Computed values

Task: estimate the AM05 result for CuNi₂Zn₃ (No. 123).
Answer: computed band gap 0.0 eV

Experimentally, unstrained Al0.25Ga0.25In0.5P (alloy, F-43m) has a band gap of 2.25 eV (disordered alloy, at direct-indirect crossover composition).
Q: What does GGA-PBEsol give for In2GaAlP4 (I-4) (-2% biaxial strain in the (100) plane)?
A: The computed band gap is 1.4 eV.